Computed values

* thermal ALD of Mo on Mo(110) from Mo((CH3)3CN)2(N(CH3)2)2, then B2H6, doses: 10 Pa for 2 s then 100 Pa for 10 s, with 5 s purges: a mean-field microkinetic model on r2SCAN+rVV10//rev-vdW-DF2 (worse than guessing on published processes) (remark: this model missed its lab check; the model has no sink for the precursor's carbon, so any that stays limits growth; saturation is unsure, as dense layers rebuild the surface; no growth of Mo, with solid BN favoured; that may be false, as this functional puts deposition too far uphill) net growth per cycle (GPC) of Mo at 100 °C 0.00 atoms/nm²